Formula  Space group  Case  Functional  Remark  Result
cluster of 6 Sb atoms on a single layer of 1T-HfS2  -  unreacted with the surface  HSE06+D3(BJ)//r²SCAN+rVV10  the same calculation in r2SCAN+rVV10 missed its lab check; the program warned about an electronic state; the flat form isn't level  energy of the heaped or upright form relative to the flat-lying form -1.94 eV
the gas-phase protolysis Cu(iPr-amd) + (CH3)2NNH2 → Cu(CH3N(CH3)NH) + HiPr-amd  -  HiPr-amd: N,N'-diisopropylacetamidine, iPr-amd: N,N'-diisopropylacetamidinate  ωB97X-D3(BJ)  -  length of the reacting Cu–N bond in the first reactant 2.02 Å; BO_Mayer(Cu–N) of the reacting bond in reactant 1 0.97; Cu partial charge in the first reactant (Hirshfeld scheme) 0.36 e; separation between the H and N atoms of the second reactant's reacting bond 1.01 Å; second-reactant Mayer bond order for the H–N bond that undergoes reaction 0.99
P on Cl's site in free-standing monolayer BiOCl  -  -  HSE06  one charge is never the lowest in HSE06 (negative U); such values missed their lab check  (-1/-2) CTL above the VBM 2.42 eV; (-1/-2) CTL below the CBM 1.35 eV; Fermi-level position of the -1/-2 charge-state transition, with the vacuum level as zero -5.76 eV
Si  Fd-3m, No. 227  Ta interstitial at the vacancy-type Frank partial, Burgers vector 1/3⟨111⟩, line along ⟨110⟩, fault plane (111), core structure: 5/7 ring, with every atom fourfold, one defect per 15.4 Å of line  dielectric-dependent r²SCAN hybrid on r²SCAN geometries  the same calculation in r2SCAN missed its lab check  E_b to the dislocation (q = 0, E_b > 0 attractive) 1.68 eV
α-AlF3(01-12) at its sixfold site  -  reaction Al* + 3 F* + 2 iPrOH(g) → Al vacancy + AlF(OiPr)2(g) + 2 HF(g) at a top Al atom (originally bonded to 6 F), 1.92 nm² cell  r²SCAN+rVV10  this method missed its lab check on which materials etch  ΔE_rxn per atom removed (overall reaction) 6.72 eV
S_ad on IrSi(011) (Si termination)  -  axes b < a < c, 1.3 S atoms/nm², most stable site  r²SCAN+rVV10 on rescaled rev-vdW-DF2 geometries  the same calculation in rev-vdW-DF2 missed its lab check on pure metals  S adsorption energy E_ads referenced to gas-phase H2S minus H2 (negative values are exothermic) -1.27 eV
N substituting for O together with added F near the amorphous SiO2/amorphous InGaZnO4 interface (structural model 2)  -  3.5 Å into the amorphous InGaZnO4 from interface 1  HSE06  one site in one model; one charge is only metastable; the glass itself may hold the carrier; includes a wider rearrangement of the stack; an unsure charge correction; this method missed its lab check  E(+5/+4) − E_V, with E_V of amorphous InGaZnO4 -0.36 eV; E(+4/+3) − E_V, with E_V of amorphous InGaZnO4 3.16 eV
P on Si's site with added H near the interface of SiO2 on the polar faces of 4H-SiC  -  5.8 Å into the 4H-SiC from interface 1, the Si face, (0001), of 4H-SiC against SiO2  HSE06  one site in one model; the passivant doesn't stay bonded at the defect  total spin magnetization in charge state 0 0.00 Bohr magnetons